Computed values

## amorphous GaZnO_x (Ga/Zn = 1/1), Ga atom (neighbours O at 1.81, 1.83 and 1.88 Å; H at 1.60 Å; nearest metal Zn at 2.89 Å; 1.53 Å from the defect) at an O vacancy holding two H (charge +2; as one H on metal and a hydroxyl; the missing O was bonded to 2 Ga and 1 Zn; nearest metals Ga at 1.5 Å, Zn at 2.4 Å, Ga at 2.5 Å, Zn at 3.1 Å and Zn at 3.3 Å)
LAK on r2SCAN geometries results
remark: such values missed their lab check; a learned potential made the glass
C_Q (e²qQ/h) of ⁷¹Ga: -10.2 MHz
η (EFG): 0.81

## reaction Ir(CH2CHCHCH2)(Cp)* → Ir(Cp)* + CH2CHCHCH2* on Ir(211) precovered with 7.7 CO per nm², 1.82 nm² cell
harmonic transition-state theory on RPBE//rev-vdW-DF2 results
remark: the saddle has no imaginary mode on a rigid slab; may be too fast, as any rise to the separated fragments isn't counted; the reactant is unbound in this method, so this means little
log10 of the rate constant of the forward reaction in s⁻¹ at 200 °C: 7.8
log10 of the rate constant of the forward reaction in s⁻¹ at 300 °C: 8.7
log10 of the rate constant of the forward reaction in s⁻¹ at 400 °C: 9.3

## cleavage of AlH(CH₃)₂* into Al(CH₃)₂* and H* on the (111) face of Al/Sc-terminated Al₃Sc predosed with 2.5 Me-amd per square nanometre, 2.03 nm² cell, Me-amd: N,N'-dimethylacetamidinate
RPBE//rev-vdW-DF2 results
E_a of the reverse step, with the products adsorbed apart as the reference: 0.33 eV
energy of the activated complex relative to the reactant in the gas phase: 0.57 eV

## hexagonal lanthanum oxide, La-site B, in the growth that favours it most, with chemical potentials relative to the elements of -0.4 eV for B and -1.98 eV for La
r2SCAN with HSE06 band edges results
remark: not checked against measurements
E_f(q = +3, E_F = E_VBM): -0.64 eV
E_f(q = +2, E_F = E_VBM): 0.09 eV
E_f(q = 0, E_F = E_VBM): 2.49 eV
E_f(q = -1, E_F = E_VBM): 7.18 eV
E_f(q = -3, E_F = E_VBM): 17.13 eV
midgap formation energy: 2.49 eV

## rutile germanium dioxide in P4₂/mnm, Ge-site Ru, net spin 2 μB at charge 0 and 1 μB at charge -1
HISS results
remark: such values missed their lab check
structural relaxation energy of the q = 0 state from the atomic positions of the q = -1 state: 0.82 eV
Huang–Rhys factor for lattice relaxation after the charge-state change -1 → 0, evaluated in charge state 0: 9.9
effective harmonic phonon energy of the q = 0 potential energy curve in the 0/-1 configuration coordinate diagram: 78 meV
structural relaxation energy of the q = -1 state from the atomic positions of the q = 0 state: 0.81 eV
Huang–Rhys factor for lattice relaxation after the charge-state change 0 → -1, evaluated in charge state -1: 9.9
effective harmonic phonon energy of the q = -1 potential energy curve in the 0/-1 configuration coordinate diagram: 78 meV

## monoclinic hafnium oxide, complex of Hf-site Si and Hf-site In, charge 0, spin 1/2, about C1 symmetry, nucleus: In with 6 O at 2.09 to 2.32 Å, part of the defect, 2.95 Å from the atom with the most spin
HSE results
remark: a lower, rearranged state exists; the isotropic part lacks core polarization
isotropic part of the ¹¹⁵In hyperfine interaction: -12.1 MHz
b(¹¹⁵In) (A∥ = a + 2b): 1.04 MHz

## molybdenum phosphide in P6̄m2, Ir diffusing by the vacancy mechanism, on P's site, paired with a vacancy of P, rich limits set by the pure elements or spontaneous vacancies, ignoring other compounds
r²SCAN results
remark: this method missed its lab check; an upper bound; diffusion in real samples may be far faster
activation energy of diffusion with equilibrium vacancies, Mo-rich: 3.21 eV
activation energy of diffusion with equilibrium vacancies, P-rich: 4.63 eV

## a-In–Ga–Zn–O with cation ratio In:Ga:Zn = 1:2:1, O atom (bonded to 1 Ga and 2 Zn; to 1 In, 1 Ga and 2 Zn without the defect; 3.47 Å from the defect) at interstitial H (charge -1; as a hydroxyl; nearest metals In at 2.5 Å, Zn at 2.6 Å, In at 2.7 Å, In at 2.7 Å and Zn at 2.8 Å)
r²SCAN results
remark: such values missed their lab check; a learned potential made the glass; it may ionize in a larger cell; metals trap two of the electrons, and in HSE06 such forms are almost never as stable as charge +1; includes a lasting rearrangement of the glass
electric quadrupole coupling constant C_Q of the O-17 nucleus: -4.72 MHz
η (EFG): 0.73